First-principles data

At the r2SCAN level, rhombohedral lead hexafluorosilicate (space group R-3m) shows a B0 of 74 GPa.

At the r2SCAN level, orthorhombic intermetallic Y2CuGa (space group Amm2) shows a B0 of 70 GPa.

According to r2SCAN+rVV10, orthorhombic BiSr3O3Cl3 (space group Pnma) has a B0 of 39 GPa.

At the r2SCAN level, cubic La4Sb3 (lanthanum antimonide) (space group I-43d) shows a B0 of 58 GPa.

According to r2SCAN+rVV10, monoclinic Na2GeS3 (space group Cc) has a B0 of 25 GPa.

At the r2SCAN level, NaTcF6 (space group R-3) shows a B0 of 9 GPa.

According to r2SCAN+rVV10, tetragonal Hg2GeTe4 (space group I-42m) has a B0 of 28 GPa.

At the r2SCAN level, orthorhombic ZrNbP (zirconium niobium phosphide) (space group Pnma) shows a B0 of 180 GPa.

At the r2SCAN level, tetragonal CaBeGe (calcium beryllium germanide) (space group P4/nmm) shows a B0 of 61 GPa.

According to r2SCAN, tetragonal EuOs4Al2Si2 (europium osmium aluminum silicide) (space group I4/mmm) has a B0 of 176 GPa.

According to r2SCAN, cubic intermetallic ScNbAl4 (space group F-43m) has a B0 of 122 GPa.

At the r2SCAN level, tetragonal ThIrGe3 (thorium iridium germanide) (space group I4mm) shows a B0 of 126 GPa.

According to r2SCAN, hexagonal intermetallic IrZn3 (space group P6_3/mmc) has a B0 of 161 GPa.

At the r2SCAN level, EuCuSi (space group P63/mmc) shows a B0 of 70 GPa.

At the r2SCAN level, monoclinic Ca3Ge2P4 (space group P2_1/c) shows a B0 of 58 GPa.

According to r2SCAN, hexagonal GdZrTaB6 (gadolinium zirconium tantalum boride) (space group P6_3/mmc) has a B0 of 232 GPa.